First-principles data

Within r²SCAN, a neutral N interstitial (N_i) in tetragonal Ca-Sc-Ga compound CaScGa (P4/nmm) (24-atom host supercell, chemical potentials taken from the elemental phases) is found to have a defect formation energy of -1.79 eV.
A neutral Sn-site vacancy (V_Sn) (6-fold site) in orthorhombic Cs-Rb-Hg-Sn compound CsRbHgSn (Amm2) (32-atom host supercell, chemical potentials taken from the elemental phases) was studied in MACE-MPA-0 (machine-learned potential), where its defect formation energy equals 0.88 eV.
A neutral V-on-Pd antisite in VPt4Pd2 (C2/m) (28-atom cell, from the pure elements) was studied in HSE (remark: doubtful: it includes the strain energy of another functional's geometry), where its defect formation energy equals -1.02 eV.
Within GGA-PBEsol, neutral Se on the S site (Se_S) (site 3 of 3) in orthorhombic Zn8S5Se3 (Pmm2) (32-atom host supercell, chemical potentials taken from the elemental phases) is found to have a defect formation energy of 0.32 eV.
Within PET-OMat-S (machine-learned potential), a neutral H interstitial in BaAg10Zn2 (P-1) (26-atom cell, from the pure elements) is found to have a defect formation energy of 0.26 eV.
A neutral Ar interstitial (Ar_i) in tetragonal strontium copper oxide (SrCu3O4) (P4/mmm) (32-atom host supercell, chemical potentials taken from the elemental phases) was studied in GGA-PBEsol (remark: doubtful), where its defect formation energy equals 2.59 eV.
Within MS-B86bl, a neutral Ru-site vacancy (V_Ru) (site 1 of 4) in orthorhombic Ta-Nb-Ru-Rh compound TaNbRu4Rh2 (Pmm2) (32-atom host supercell, chemical potentials taken from the elemental phases) (remark: doubtful: it includes the strain energy of another functional's geometry) is found to have a defect formation energy of 2.81 eV.
Within HSE, a neutral O-site vacancy (V_O) (next to 1 Cu and 3 Ga) in cubic copper gallium aluminum oxide (CuGa4AlO8) (F-43m) (28-atom host supercell, chemical potentials taken from the elemental phases) (remark: doubtful: it includes the strain energy of another functional's geometry) is found to have a defect formation energy of 3.81 eV.
A neutral S-site vacancy (V_S) in trigonal La3N2S (P-3m1) (24-atom host supercell, chemical potentials taken from the elemental phases) was studied in DFT-LDA (remark: doubtful: it includes the strain energy of another functional's geometry), where its defect formation energy equals 4.91 eV.
A neutral Al-site vacancy (V_Al) (site 1 of 6) in tetragonal Ru-Ir-Ni-Al compound Ru4IrNiAl6 (P4mm) (48-atom host supercell, chemical potentials taken from the elemental phases) was studied in r²SCAN, where its defect formation energy equals 4.45 eV.
Within PET-OMat-S (machine-learned potential), a neutral N vacancy (next to 3 Mo and 3 V) in TiV2MoN4 (P3m1) (32-atom cell, from the pure elements) is found to have a defect formation energy of 2.19 eV.
A neutral Cu-site vacancy (V_Cu) in tetragonal Ir-Cu-Al compound IrCu2Al9 (P4/mmm) (48-atom host supercell, chemical potentials taken from the elemental phases) was studied in r²SCAN-L (remark: doubtful: it includes the strain energy of another functional's geometry), where its defect formation energy equals 0.62 eV.
A neutral O interstitial (O_i) in trigonal LaGeI (P-3m1) (24-atom host supercell, chemical potentials taken from the elemental phases) was studied in rVV10, where its defect formation energy equals -4.36 eV.
Within SevenNet-0 (machine-learned potential), a neutral Ir-site vacancy (V_Ir) (8-fold site) in tetragonal Ir-In-Al compound Ir3InAl2 (P4/mmm) (24-atom host supercell, chemical potentials taken from the elemental phases) is found to have a defect formation energy of 1.15 eV.
A neutral native Ge interstitial (Ge_i) in orthorhombic SiGe (Amm2) (+1.5% biaxial (10-10) strain, 32-atom supercell, Ge-rich conditions) was studied in optB86b-vdW (remark: doubtful: it includes the strain energy of another functional's geometry), where its defect formation energy equals 2.83 eV.
A neutral native Ti interstitial (Ti_i) in cubic hafnium titanium oxide (Hf3TiO8) (P-43m) (24-atom host supercell, chemical potentials taken from the elemental phases) was studied in r²SCAN, where its defect formation energy equals 2.16 eV.
Within r²SCAN, a neutral Cu-site vacancy (V_Cu) (site 2 of 7) in orthorhombic copper zinc germanide (Cu14ZnGe) (Amm2) (48-atom host supercell, chemical potentials taken from the elemental phases) is found to have a defect formation energy of 1.21 eV.
A neutral Ta-on-Pb antisite in Pb2AlTaO6 (R-3) (40-atom cell, from the pure elements) was studied in MACE-MPA-0 (machine-learned potential), where its defect formation energy equals 1.25 eV.
A neutral Mg-site vacancy (V_Mg) (site 2 of 3) in tetragonal strontium magnesium tin germanide (Sr2Mg4SnGe3) (P-4m2) (30-atom host supercell, chemical potentials taken from the elemental phases) was studied in HSE (remark: doubtful: it includes the strain energy of another functional's geometry), where its defect formation energy equals 2.44 eV.
Within AM05, a neutral Ag-site vacancy (V_Ag) (site 1 of 3) in orthorhombic Ag-Al compound Ag5Al (Cmmm) (silver-rich, 36 atoms/cell) (remark: doubtful: it includes the strain energy of another functional's geometry) is found to have a defect formation energy of 1.10 eV.
Within PET-OMat-S (machine-learned potential), a neutral Al vacancy in Al2S2Se (I41md) (40-atom cell, from the pure elements) is found to have a defect formation energy of 4.11 eV.
Within r²SCAN+D3(BJ), a neutral Ga-on-In antisite (site 3 of 3) in In5GaSb6 (P2) (24-atom cell, from the pure elements) (remark: doubtful: it includes the strain energy of another functional's geometry) is found to have a defect formation energy of 0.22 eV.
Within r²SCAN, a neutral Bi-site vacancy (V_Bi) in monoclinic BiIn2SbTe4 (P2/m) (32-atom host supercell, chemical potentials taken from the elemental phases) (remark: doubtful) is found to have a defect formation energy of 0.12 eV.
A neutral O-site vacancy (V_O) (site 4 of 4) in orthorhombic strontium niobium titanium oxide (Sr3NbTi2O9) (Cmmm) (30-atom host supercell, chemical potentials taken from the elemental phases) was studied in mBEEF (remark: doubtful: it includes the strain energy of another functional's geometry), where its defect formation energy equals 6.61 eV.
A neutral Se-site vacancy (V_Se) in a sheet of Pd2PtTe3Se3 (36-atom host supercell, chemical potentials taken from the elemental phases) was studied in GAM (remark: doubtful: it includes the strain energy of another functional's geometry), where its defect formation energy equals 0.13 eV.
A neutral H interstitial (H_i) in triclinic AlGa3As2Sb2 (P1) (32-atom host supercell, chemical potentials taken from the elemental phases) was studied in PET-OMat-S (machine-learned potential), where its defect formation energy equals 0.90 eV.
Within MACE-MPA-0 (machine-learned potential), neutral Si on the Mg site (Si_Mg) in tetragonal barium magnesium silver silicide (BaMg2AgSi) (I4mm) (25-atom host supercell, chemical potentials taken from the elemental phases) is found to have a defect formation energy of 0.50 eV.
A neutral Pt-site vacancy (V_Pt) in cubic Ba-Pt-In compound BaPt4In (F-43m) (24-atom host supercell, chemical potentials taken from the elemental phases) was studied in r²SCAN, where its defect formation energy equals 1.42 eV.
Neutral Pd on the Mg site (Pd_Mg) in tetragonal Mg-Pd-Ga compound MgPd5Ga (P4/mmm) (28-atom host supercell, chemical potentials taken from the elemental phases) was studied in r²SCAN, where its defect formation energy equals 1.60 eV.
A neutral Sb-site vacancy (V_Sb) in tetragonal iron antimonide (Fe5Sb4) (I4/m) (iron-rich, 27 atoms/cell) was studied in r²SCAN, where its defect formation energy equals 1.62 eV.
Within r²SCAN, neutral In on the Mg site (In_Mg) in tetragonal Mg-Hf-In compound Mg2HfIn (P4/mmm) (32-atom host supercell, chemical potentials taken from the elemental phases) is found to have a defect formation energy of -0.50 eV.
A neutral Rb-on-Ag antisite in RbKAgP (P21/m) (32-atom cell, from the pure elements) was studied in GGA-PBEsol, where its defect formation energy equals 1.78 eV.